First-principles data

r2SCAN+rVV10 predicts that a (110) slab of ZnXe7I8F56 in C2/m, #12 has a surface energy of 0.18 J/m².